Computed values

| formula | space group | case | functional | remark | result |
|---|---|---|---|---|---|
| InZr₄Sc(010) surface | Cmmm | slab thickness = 7.1 Å | mBEEF | - | density of states within about 0.2 eV of the Fermi energy 1.822 states/eV per atom |
| NiInO₃(001) surface | Pnma | slab thickness = 10.2 Å | r2SCAN+rVV10 | - | density of states within about 0.2 eV of the Fermi energy 0.158 states/eV per atom; spin polarization near E_F 98.95 %; max. atomic spin moment m_s 0.938 μ_B |
| Ir₆Sc₂B(111) surface | Fm3̄m | slab thickness = 4.6 Å | HSE06 | - | density of states within about 0.2 eV of the Fermi energy 0.589 states/eV per atom |
| Nb₂HfSi₂ | - | (100) film, ≈10-Å-thick layer with the outermost Nb substituted by Ta, indices in the ordered crystal's lattice basis | vdW-DF-cx | - | density of states within about 0.2 eV of the Fermi energy 0.696 states/eV per atom |
| Sn₂Pd₄La(101) surface | I4/mcm | slab thickness = 5.8 Å | PBEsol | - | density of states within about 0.2 eV of the Fermi energy 0.687 states/eV per atom |
| CaRuIrSi2 | I-4m2 | - | PBEsol | - | density of states within about 0.2 eV of the Fermi energy 0.498 states/eV per atom; Voigt–Reuss–Hill shear modulus 81.51 GPa; polycrystalline Young's modulus (Hill) 205.3 GPa; elastic constant C11 265.5 GPa; elastic constant C12 109.0 GPa; elastic constant C13 87.37 GPa |
| Sn₅In₄(010) surface | C2/m | slab thickness = 9.6 Å | r²SCAN | doubtful | density of states within about 0.2 eV of the Fermi energy 0.388 states/eV per atom |
| La₂PTe | R3m | - | HSE06 | - | density of states within about 0.2 eV of the Fermi energy 0.533 states/eV per atom; ⟨v_F⟩ 3.803 10⁵ m/s |
| Al₃Pd₄Zr(101̄0) surface | R3̄m | slab thickness = 6.3 Å | HSE06 | - | density of states within about 0.2 eV of the Fermi energy 0.392 states/eV per atom |
| Ru₅Zr₄Y(110) surface | P4/mmm | slab thickness = 4.6 Å | BEEF-vdW | - | density of states within about 0.2 eV of the Fermi energy 0.820 states/eV per atom |
| Al₂CuNi₃(110) surface | P4/mmm | slab thickness = 4.1 Å | r²SCAN | - | density of states within about 0.2 eV of the Fermi energy 0.504 states/eV per atom |
| ZnRu₂Y₃(110) surface | P4/mmm | slab thickness = 4.8 Å | BEEF-vdW | doubtful | density of states within about 0.2 eV of the Fermi energy 1.049 states/eV per atom |